Simulation summary

Calculations on Pb2BO3Br (P321, no. 150) with PBEsol yield a mean electron effective mass of 0.93 electron masses.